DFT results

When an adsorbed molybdenum cluster of 4 atoms on clean distorted cubic TaN(100) (most stable of the structures adsorbed flat) is calculated with DFT (PBEsol) (remark: a soft, vacancy-free slab, unlike the real crystal), the minimum intra-cluster Mo-Mo bond length is 2.46 Å, the shortest adsorbate–N(surface) distance is 2.02 Å, the net atomic charge summed over the cluster, Bader method is 0.38 e, the cluster net spin magnetic moment from Hirshfeld analysis is 0.0 Bohr magnetons and the cluster–substrate binding energy excluding the relaxation of the detached cluster (positive = bound) is 11.89 eV. When a 3-atom Mo cluster on bare GaAs(110) (lowest form found, including any reaction with the surface) is calculated with r2SCAN+rVV10 (remark: it reacts with the surface, and a lower structure may well be missing), the minimum intra-cluster Mo-Mo bond length is 2.20 Å, the shortest adsorbate–Ga(surface) distance is 2.48 Å, the net atomic charge summed over the cluster, Bader method is 1.44 e, the cluster net spin magnetic moment from Hirshfeld analysis is 0.1 Bohr magnetons and the cluster–substrate binding energy excluding the relaxation of the detached cluster (positive = bound) is 8.29 eV. We ran r2SCAN+rVV10 on Mo_5/AlN(10-10) (clean surface) (minimum-energy piled-up or vertical arrangement) and found that its minimum intra-cluster Mo-Mo bond length is 2.09 Å, its shortest adsorbate–N(surface) distance is 2.16 Å, its net atomic charge summed over the cluster, Bader method is 0.68 e, its cluster net spin magnetic moment from Hirshfeld analysis is 0.0 Bohr magnetons and its cluster–substrate binding energy excluding the relaxation of the detached cluster (positive = bound) is 8.96 eV. When Mo_6 cluster on the clean m-HfO2(-111) surface (minimum-energy piled-up or vertical arrangement) is calculated with r2SCAN+rVV10, the minimum intra-cluster Mo-Mo bond length is 2.23 Å, the shortest adsorbate–O(surface) distance is 2.13 Å, the net atomic charge summed over the cluster, Bader method is 0.71 e, the cluster net spin magnetic moment from Hirshfeld analysis is 0.0 Bohr magnetons and the cluster–substrate binding energy excluding the relaxation of the detached cluster (positive = bound) is 7.40 eV. We ran DFT (PBEsol) on Mo_4 on tetragonal W2N (β-Mo2N type), clean (001) surface (minimum-energy piled-up or vertical arrangement) (remark: the surface is metastable, as it has a lower form) and found that its minimum intra-cluster Mo-Mo bond length is 2.34 Å, its shortest adsorbate–N(surface) distance is 2.09 Å, its net atomic charge summed over the cluster, Bader method is 0.40 e, its cluster net spin magnetic moment from Hirshfeld analysis is 0.0 Bohr magnetons and its cluster–substrate binding energy excluding the relaxation of the detached cluster (positive = bound) is 11.79 eV. We ran DFT (PBEsol) on Mo_6/RuAl(110) (clean surface) (minimum-energy piled-up or vertical arrangement) and found that its minimum intra-cluster Mo-Mo bond length is 2.34 Å, its shortest adsorbate–Ru(surface) distance is 2.45 Å, its net atomic charge summed over the cluster, Bader method is 0.20 e, its cluster net spin magnetic moment from Hirshfeld analysis is 0.0 Bohr magnetons and its cluster–substrate binding energy excluding the relaxation of the detached cluster (positive = bound) is 17.79 eV. When Mo_2 on low-temperature (α) cristobalite SiO2(101), 4.9 Cl·nm⁻² (minimum-energy piled-up or vertical arrangement) is calculated with r2SCAN+rVV10, the minimum intra-cluster Mo-Mo bond length is 2.01 Å, the shortest adsorbate–Cl(surface) distance is 3.20 Å, the net atomic charge summed over the cluster, Bader method is 0.08 e, the cluster net spin magnetic moment from Hirshfeld analysis is 0.2 Bohr magnetons and the cluster–substrate binding energy excluding the relaxation of the detached cluster (positive = bound) is 0.35 eV. We ran r2SCAN+rVV10 on a 5-atom Mo cluster on bare α-MoO3(010) (lowest heaped or upright form) (remark: an atom lies within the surface) and found that its minimum intra-cluster Mo-Mo bond length is 2.28 Å, its shortest adsorbate–O(surface) distance is 1.95 Å, its net atomic charge summed over the cluster, Bader method is 5.73 e, its cluster net spin magnetic moment from Hirshfeld analysis is 0.0 Bohr magnetons and its cluster–substrate binding energy excluding the relaxation of the detached cluster (positive = bound) is 18.20 eV. We ran r2SCAN+rVV10 on Mo_5/ZrN(100) (clean surface) (most stable of the structures adsorbed flat) and found that its minimum intra-cluster Mo-Mo bond length is 2.37 Å, its shortest adsorbate–N(surface) distance is 2.02 Å, its net atomic charge summed over the cluster, Bader method is -0.44 e, its cluster net spin magnetic moment from Hirshfeld analysis is 2.8 Bohr magnetons and its cluster–substrate binding energy excluding the relaxation of the detached cluster (positive = bound) is 12.09 eV. We ran r2SCAN+rVV10 on a 4-atom Mo cluster on bare TaC(100) (lowest heaped or upright form) and found that its minimum intra-cluster Mo-Mo bond length is 2.32 Å, its shortest adsorbate–C(surface) distance is 1.97 Å, its net atomic charge summed over the cluster, Bader method is 0.54 e, its cluster net spin magnetic moment from Hirshfeld analysis is 0.9 Bohr magnetons and its cluster–substrate binding energy excluding the relaxation of the detached cluster (positive = bound) is 8.76 eV. When an adsorbed molybdenum cluster of 4 atoms on single-layer MoS2 (most stable of the structures adsorbed flat) is calculated with r2SCAN+rVV10 (remark: the flat form isn't level), the minimum intra-cluster Mo-Mo bond length is 2.20 Å, the shortest adsorbate–S(surface) distance is 2.23 Å, the net atomic charge summed over the cluster, Bader method is 1.54 e, the cluster net spin magnetic moment from Hirshfeld analysis is 0.0 Bohr magnetons and the cluster–substrate binding energy excluding the relaxation of the detached cluster (positive = bound) is 4.14 eV. We ran RPBE on 4-atom Mo cluster on the Co(0001) surface (minimum-energy piled-up or vertical arrangement) and found that its minimum intra-cluster Mo-Mo bond length is 2.38 Å, its shortest adsorbate–Co(surface) distance is 2.39 Å, its net atomic charge summed over the cluster, Bader method is 0.86 e, its cluster net spin magnetic moment from Hirshfeld analysis is 0.6 Bohr magnetons and its cluster–substrate binding energy excluding the relaxation of the detached cluster (positive = bound) is 8.91 eV. When 5-atom Mo cluster on the Ru(0001) surface (minimum-energy piled-up or vertical arrangement) is calculated with r2SCAN+rVV10, the minimum intra-cluster Mo-Mo bond length is 2.40 Å, the shortest adsorbate–Ru(surface) distance is 2.44 Å, the net atomic charge summed over the cluster, Bader method is 1.51 e, the cluster net spin magnetic moment from Hirshfeld analysis is 0.0 Bohr magnetons and the cluster–substrate binding energy excluding the relaxation of the detached cluster (positive = bound) is 16.07 eV. When a supported Mo_3 cluster on 1L HfS2 (1T polytype) (minimum-energy piled-up or vertical arrangement) is calculated with r2SCAN+rVV10, the minimum intra-cluster Mo-Mo bond length is 2.29 Å, the shortest adsorbate–S(surface) distance is 2.32 Å, the net atomic charge summed over the cluster, Bader method is 1.32 e, the cluster net spin magnetic moment from Hirshfeld analysis is 0.3 Bohr magnetons and the cluster–substrate binding energy excluding the relaxation of the detached cluster (positive = bound) is 5.51 eV. When an adsorbed molybdenum cluster of 4 atoms on single-layer WSe2 (minimum-energy piled-up or vertical arrangement) is calculated with r2SCAN+rVV10, the minimum intra-cluster Mo-Mo bond length is 2.10 Å, the shortest adsorbate–Se(surface) distance is 2.56 Å, the net atomic charge summed over the cluster, Bader method is 0.79 e, the cluster net spin magnetic moment from Hirshfeld analysis is 0.1 Bohr magnetons and the cluster–substrate binding energy excluding the relaxation of the detached cluster (positive = bound) is 2.94 eV.